DFT results

RbNaAgSb (P21/m) / HSE06 / calculated band gap: 1.07 eV
Br6Cl2FeNa6 (Fm-3m) / HSE06 / calculated band gap: 3.89 eV
CeNa3Sb3Se8 (R-3m) / r²SCAN+rVV10 / calculated band gap: 0.70 eV
O8Pd3Zn2 (C2/m) / r2SCAN / calculated band gap: 1.25 eV
Au2KNa3Sb2 (Pm) / HSE06 / calculated band gap: 0.77 eV
Cs3NbPoS3 (R3m) / HSE06 / calculated band gap: 2.86 eV
AgS3SeSn2 (R-3m) / r²SCAN+rVV10 / calculated band gap: 0.00 eV
Cr5KS8 (C2/m) / HSE06 / calculated band gap: 1.89 eV